{"formula": "monoclinic Bi3SbS6", "sg": "#11", "case": "hole-type charge carriers", "xc": "r²SCAN + spin-orbit coupling", "remark": "The undoped crystal's own electrons and holes change the coefficient by 10 μV/K or more up to 10¹⁹ per cm³ at 900 K, and the second set's often at heavier doping and lower temperature too. Those values, of which some even have their sign reversed, hang on the gap, and on giving electrons and holes the same relaxation time. r2SCAN usually makes a gap too narrow. HSE06 gives these bands a gap of 1.19 eV", "thermoelectric power (TEP) at 900 K with doping of 1e+18 per cubic centimetre [μV K⁻¹]": -77, "thermoelectric power (TEP) at 900 K with doping of 1e+19 per cubic centimetre [μV K⁻¹]": 512, "thermoelectric power (TEP) at 900 K with doping of 1e+20 per cubic centimetre [μV K⁻¹]": 359, "thermoelectric power (TEP) at 900 K with doping of 1e+21 per cubic centimetre [μV K⁻¹]": 168}
{"formula": "stibioclaudetite (SbAsO3)", "sg": "#14", "case": "hole-type charge carriers", "xc": "r²SCAN + spin-orbit coupling", "thermoelectric power (TEP) at 900 K with doping of 1e+18 per cubic centimetre [μV K⁻¹]": 811, "thermoelectric power (TEP) at 900 K with doping of 1e+19 per cubic centimetre [μV K⁻¹]": 613, "thermoelectric power (TEP) at 900 K with doping of 1e+20 per cubic centimetre [μV K⁻¹]": 414, "thermoelectric power (TEP) at 900 K with doping of 1e+21 per cubic centimetre [μV K⁻¹]": 216}
{"formula": "CaBi2B4O10", "sg": "P-1", "case": "electrons", "xc": "HSE06 + spin-orbit coupling", "thermoelectric power (TEP) at 900 K with doping of 1e+18 per cubic centimetre [μV K⁻¹]": -727, "thermoelectric power (TEP) at 900 K with doping of 1e+19 per cubic centimetre [μV K⁻¹]": -529, "thermoelectric power (TEP) at 900 K with doping of 1e+20 per cubic centimetre [μV K⁻¹]": -330, "thermoelectric power (TEP) at 900 K with doping of 1e+21 per cubic centimetre [μV K⁻¹]": -125}
{"formula": "SrScO(AsO4)", "sg": "C2/c", "case": "electrons", "xc": "HSE06 + spin-orbit coupling", "thermoelectric power (TEP) at 900 K with doping of 1e+18 per cubic centimetre [μV K⁻¹]": -545, "thermoelectric power (TEP) at 900 K with doping of 1e+19 per cubic centimetre [μV K⁻¹]": -349, "thermoelectric power (TEP) at 900 K with doping of 1e+20 per cubic centimetre [μV K⁻¹]": -166}
{"formula": "orthorhombic Cu2MgSiSe2S2", "sg": "#42", "case": "conduction electrons", "xc": "r²SCAN + spin-orbit coupling", "thermoelectric power (TEP) at 900 K with doping of 1e+18 per cubic centimetre [μV K⁻¹]": -485, "thermoelectric power (TEP) at 900 K with doping of 1e+19 per cubic centimetre [μV K⁻¹]": -295, "thermoelectric power (TEP) at 900 K with doping of 1e+20 per cubic centimetre [μV K⁻¹]": -160, "thermoelectric power (TEP) at 900 K with doping of 1e+21 per cubic centimetre [μV K⁻¹]": -121}
{"formula": "perovskite CaPbO3", "case": "conduction electrons", "xc": "r²SCAN + spin-orbit coupling", "thermoelectric power (TEP) at 900 K with doping of 1e+18 per cubic centimetre [μV K⁻¹]": -543, "thermoelectric power (TEP) at 900 K with doping of 1e+19 per cubic centimetre [μV K⁻¹]": -350, "thermoelectric power (TEP) at 900 K with doping of 1e+20 per cubic centimetre [μV K⁻¹]": -168}
{"formula": "orthorhombic Bi3GaO6", "sg": "#36", "case": "conduction electrons", "xc": "r²SCAN + spin-orbit coupling", "thermoelectric power (TEP) at 900 K with doping of 1e+18 per cubic centimetre [μV K⁻¹]": -690, "thermoelectric power (TEP) at 900 K with doping of 1e+19 per cubic centimetre [μV K⁻¹]": -492, "thermoelectric power (TEP) at 900 K with doping of 1e+20 per cubic centimetre [μV K⁻¹]": -296, "thermoelectric power (TEP) at 900 K with doping of 1e+21 per cubic centimetre [μV K⁻¹]": -116}
{"formula": "monoclinic Sr2ZnSbP", "sg": "#11", "case": "conduction electrons", "xc": "HSE06 + spin-orbit coupling", "thermoelectric power (TEP) at 900 K with doping of 1e+18 per cubic centimetre [μV K⁻¹]": -541, "thermoelectric power (TEP) at 900 K with doping of 1e+19 per cubic centimetre [μV K⁻¹]": -494, "thermoelectric power (TEP) at 900 K with doping of 1e+20 per cubic centimetre [μV K⁻¹]": -300, "thermoelectric power (TEP) at 900 K with doping of 1e+21 per cubic centimetre [μV K⁻¹]": -121}
{"formula": "tetragonal BaY2PdO5", "sg": "#127", "case": "hole-type charge carriers", "xc": "r²SCAN + spin-orbit coupling", "thermoelectric power (TEP) at 900 K with doping of 1e+18 per cubic centimetre [μV K⁻¹]": 862, "thermoelectric power (TEP) at 900 K with doping of 1e+19 per cubic centimetre [μV K⁻¹]": 663, "thermoelectric power (TEP) at 900 K with doping of 1e+20 per cubic centimetre [μV K⁻¹]": 465, "thermoelectric power (TEP) at 900 K with doping of 1e+21 per cubic centimetre [μV K⁻¹]": 266}
{"formula": "tetragonal YOF", "case": "conduction electrons", "xc": "r²SCAN + spin-orbit coupling", "thermoelectric power (TEP) at 900 K with doping of 1e+18 per cubic centimetre [μV K⁻¹]": -806, "thermoelectric power (TEP) at 900 K with doping of 1e+19 per cubic centimetre [μV K⁻¹]": -608, "thermoelectric power (TEP) at 900 K with doping of 1e+20 per cubic centimetre [μV K⁻¹]": -412, "thermoelectric power (TEP) at 900 K with doping of 1e+21 per cubic centimetre [μV K⁻¹]": -228}
{"formula": "tetragonal Hf2Pt2AlSb", "sg": "#122", "case": "conduction electrons", "xc": "HSE06 + spin-orbit coupling", "thermoelectric power (TEP) at 900 K with doping of 1e+18 per cubic centimetre [μV K⁻¹]": -686, "thermoelectric power (TEP) at 900 K with doping of 1e+19 per cubic centimetre [μV K⁻¹]": -498, "thermoelectric power (TEP) at 900 K with doping of 1e+20 per cubic centimetre [μV K⁻¹]": -305, "thermoelectric power (TEP) at 900 K with doping of 1e+21 per cubic centimetre [μV K⁻¹]": -136}
{"formula": "D024 HfPt3", "sg": "P63/mmc", "case": "holes", "xc": "r²SCAN + spin-orbit coupling", "remark": "The undoped crystal's own electrons and holes change the coefficient by 10 μV/K or more up to 10²⁰ per cm³ at 300 K, up to 10²¹ at 600 K and up to 10²¹ at 900 K, and the second set's often at heavier doping and lower temperature too. Those values, of which some even have their sign reversed, hang on the overlap, and on giving electrons and holes the same relaxation time. HSE06 gives these bands no gap", "thermoelectric power (TEP) at 900 K with doping of 1e+18 per cubic centimetre [μV K⁻¹]": -1, "thermoelectric power (TEP) at 900 K with doping of 1e+19 per cubic centimetre [μV K⁻¹]": -1, "thermoelectric power (TEP) at 900 K with doping of 1e+20 per cubic centimetre [μV K⁻¹]": 2, "thermoelectric power (TEP) at 900 K with doping of 1e+21 per cubic centimetre [μV K⁻¹]": 38}
{"formula": "orthorhombic ZnAlF5", "sg": "#71", "case": "conduction electrons", "xc": "r²SCAN + spin-orbit coupling", "thermoelectric power (TEP) at 900 K with doping of 1e+18 per cubic centimetre [μV K⁻¹]": -564, "thermoelectric power (TEP) at 900 K with doping of 1e+19 per cubic centimetre [μV K⁻¹]": -367, "thermoelectric power (TEP) at 900 K with doping of 1e+20 per cubic centimetre [μV K⁻¹]": -181}
{"formula": "TiSe3", "sg": "P21/m", "case": "holes", "xc": "r²SCAN + spin-orbit coupling", "remark": "The undoped crystal's own electrons and holes change the coefficient by 10 μV/K or more up to 10¹⁹ per cm³ at 300 K, up to 10²⁰ at 600 K and up to 10²⁰ at 900 K, and the second set's often at heavier doping and lower temperature too. Those values, of which some even have their sign reversed, hang on the gap, and on giving electrons and holes the same relaxation time. r2SCAN usually makes a gap too narrow. HSE06 gives these bands a gap of 0.46 eV", "thermoelectric power (TEP) at 900 K with doping of 1e+18 per cubic centimetre [μV K⁻¹]": -119, "thermoelectric power (TEP) at 900 K with doping of 1e+19 per cubic centimetre [μV K⁻¹]": -111, "thermoelectric power (TEP) at 900 K with doping of 1e+20 per cubic centimetre [μV K⁻¹]": -20, "thermoelectric power (TEP) at 900 K with doping of 1e+21 per cubic centimetre [μV K⁻¹]": 104}
{"formula": "monoclinic Ag2TeS3", "sg": "#9", "case": "conduction electrons", "xc": "r²SCAN + spin-orbit coupling", "thermoelectric power (TEP) at 900 K with doping of 1e+18 per cubic centimetre [μV K⁻¹]": -701, "thermoelectric power (TEP) at 900 K with doping of 1e+19 per cubic centimetre [μV K⁻¹]": -503, "thermoelectric power (TEP) at 900 K with doping of 1e+20 per cubic centimetre [μV K⁻¹]": -307, "thermoelectric power (TEP) at 900 K with doping of 1e+21 per cubic centimetre [μV K⁻¹]": -122}
{"formula": "rhombohedral RbAuF6", "sg": "#148", "case": "hole-type charge carriers", "xc": "r²SCAN + spin-orbit coupling", "remark": "The holes are so heavy that they may hop rather than move in bands, which the calculation assumes", "thermoelectric power (TEP) at 900 K with doping of 1e+18 per cubic centimetre [μV K⁻¹]": 856, "thermoelectric power (TEP) at 900 K with doping of 1e+19 per cubic centimetre [μV K⁻¹]": 657, "thermoelectric power (TEP) at 900 K with doping of 1e+20 per cubic centimetre [μV K⁻¹]": 458, "thermoelectric power (TEP) at 900 K with doping of 1e+21 per cubic centimetre [μV K⁻¹]": 256}
{"formula": "monoclinic Zn2HfO4", "sg": "#12", "case": "hole-type charge carriers", "xc": "r²SCAN + spin-orbit coupling", "thermoelectric power (TEP) at 900 K with doping of 1e+18 per cubic centimetre [μV K⁻¹]": 831, "thermoelectric power (TEP) at 900 K with doping of 1e+19 per cubic centimetre [μV K⁻¹]": 633, "thermoelectric power (TEP) at 900 K with doping of 1e+20 per cubic centimetre [μV K⁻¹]": 436, "thermoelectric power (TEP) at 900 K with doping of 1e+21 per cubic centimetre [μV K⁻¹]": 253}
{"formula": "rhombohedral CsSmS2", "sg": "#166", "case": "hole-type charge carriers", "xc": "r²SCAN + spin-orbit coupling", "thermoelectric power (TEP) at 900 K with doping of 1e+18 per cubic centimetre [μV K⁻¹]": 770, "thermoelectric power (TEP) at 900 K with doping of 1e+19 per cubic centimetre [μV K⁻¹]": 572, "thermoelectric power (TEP) at 900 K with doping of 1e+20 per cubic centimetre [μV K⁻¹]": 377, "thermoelectric power (TEP) at 900 K with doping of 1e+21 per cubic centimetre [μV K⁻¹]": 205}
{"formula": "cubic MgZn3S4", "sg": "#215", "case": "hole-type charge carriers", "xc": "HSE06 + spin-orbit coupling", "thermoelectric power (TEP) at 900 K with doping of 1e+18 per cubic centimetre [μV K⁻¹]": 760, "thermoelectric power (TEP) at 900 K with doping of 1e+19 per cubic centimetre [μV K⁻¹]": 562, "thermoelectric power (TEP) at 900 K with doping of 1e+20 per cubic centimetre [μV K⁻¹]": 365, "thermoelectric power (TEP) at 900 K with doping of 1e+21 per cubic centimetre [μV K⁻¹]": 180}
{"formula": "cubic HfFeIrAl", "sg": "#216", "case": "conduction electrons", "xc": "HSE06 + spin-orbit coupling", "thermoelectric power (TEP) at 900 K with doping of 1e+18 per cubic centimetre [μV K⁻¹]": -810, "thermoelectric power (TEP) at 900 K with doping of 1e+19 per cubic centimetre [μV K⁻¹]": -621, "thermoelectric power (TEP) at 900 K with doping of 1e+20 per cubic centimetre [μV K⁻¹]": -424, "thermoelectric power (TEP) at 900 K with doping of 1e+21 per cubic centimetre [μV K⁻¹]": -229}
{"formula": "orthorhombic CdZnO2", "sg": "#31", "case": "conduction electrons", "xc": "r²SCAN + spin-orbit coupling", "remark": "The undoped crystal's own electrons and holes change the coefficient by 10 μV/K or more up to 10¹⁸ per cm³ at 600 K and up to 10¹⁹ at 900 K, and the second set's often at heavier doping and lower temperature too. Those values hang on the gap, and on giving electrons and holes the same relaxation time. r2SCAN usually makes a gap too narrow. HSE06 gives these bands a gap of 1.47 eV", "thermoelectric power (TEP) at 900 K with doping of 1e+18 per cubic centimetre [μV K⁻¹]": -167, "thermoelectric power (TEP) at 900 K with doping of 1e+19 per cubic centimetre [μV K⁻¹]": -165, "thermoelectric power (TEP) at 900 K with doping of 1e+20 per cubic centimetre [μV K⁻¹]": -77}
{"formula": "rhombohedral K3SbSe4", "sg": "#161", "case": "hole-type charge carriers", "xc": "HSE06 + spin-orbit coupling", "thermoelectric power (TEP) at 900 K with doping of 1e+18 per cubic centimetre [μV K⁻¹]": 741, "thermoelectric power (TEP) at 900 K with doping of 1e+19 per cubic centimetre [μV K⁻¹]": 543, "thermoelectric power (TEP) at 900 K with doping of 1e+20 per cubic centimetre [μV K⁻¹]": 347, "thermoelectric power (TEP) at 900 K with doping of 1e+21 per cubic centimetre [μV K⁻¹]": 162}
{"formula": "monoclinic Cu2Ga2TeSe3", "sg": "#5", "case": "hole-type charge carriers", "xc": "r²SCAN + spin-orbit coupling", "remark": "The undoped crystal's own electrons and holes change the coefficient by 10 μV/K or more up to 10¹⁸ per cm³ at 600 K and up to 10¹⁹ at 900 K, and the second set's often at heavier doping and lower temperature too. Those values, of which some even have their sign reversed, hang on the gap, and on giving electrons and holes the same relaxation time. r2SCAN usually makes a gap too narrow. HSE06 gives these bands a gap of 1.22 eV", "thermoelectric power (TEP) at 900 K with doping of 1e+18 per cubic centimetre [μV K⁻¹]": -84, "thermoelectric power (TEP) at 900 K with doping of 1e+19 per cubic centimetre [μV K⁻¹]": 438, "thermoelectric power (TEP) at 900 K with doping of 1e+20 per cubic centimetre [μV K⁻¹]": 304, "thermoelectric power (TEP) at 900 K with doping of 1e+21 per cubic centimetre [μV K⁻¹]": 148}
{"formula": "monoclinic OsSbTe", "sg": "#14", "case": "conduction electrons", "xc": "r²SCAN + spin-orbit coupling", "remark": "The undoped crystal's own electrons and holes change the coefficient by 10 μV/K or more up to 10¹⁹ per cm³ at 900 K, and the second set's often at heavier doping and lower temperature too. Those values hang on the gap, and on giving electrons and holes the same relaxation time. r2SCAN usually makes a gap too narrow. HSE06 gives these bands a gap of 1.34 eV", "thermoelectric power (TEP) at 900 K with doping of 1e+18 per cubic centimetre [μV K⁻¹]": -172, "thermoelectric power (TEP) at 900 K with doping of 1e+19 per cubic centimetre [μV K⁻¹]": -504, "thermoelectric power (TEP) at 900 K with doping of 1e+20 per cubic centimetre [μV K⁻¹]": -340, "thermoelectric power (TEP) at 900 K with doping of 1e+21 per cubic centimetre [μV K⁻¹]": -173}